Computed values

(001)-oriented TiNb10 surface (C2/m, no. 12), 18.5 Å thick layer by HSE06 hybrid DFT -> computed energy band gap 0.0 eV
(100)-oriented CsTlCu2Cl4 surface (I222, no. 23), 14.7 Å thick layer by r2SCAN+D3(BJ)-ATM -> computed energy band gap 2.9 eV
(001)-oriented Ca2Pd2In3 surface (C2/m, no. 12), 13.6 Å thick layer by HSE06 hybrid DFT -> computed energy band gap 0.0 eV
Cs3KV4N8 (P-4m2, no. 115) by DD-PBE0 (remark: doubtful: differences from other cells or methods may come from unequal k-meshes, smearings or other settings) -> computed energy band gap 0.8 eV
Hf2IrPd (Cmcm, no. 63) by OFR2 -> computed energy band gap 0.0 eV
Hf2ZrSn2S10 (Cm, no. 8), two-dimensional structure, 2 ML by r2SCAN+D3(BJ) -> computed energy band gap 1.1 eV
(100)-oriented NaAlSe2 surface (I4/mcm, no. 140), 3.8 Å thick layer by GW (G₀W₀@r2SCAN) -> computed energy band gap 5.4 eV
(010)-oriented Cd2HgTe3 surface (Cmc21, no. 36), 11.9 Å thick layer by HSE12s -> computed energy band gap 1.7 eV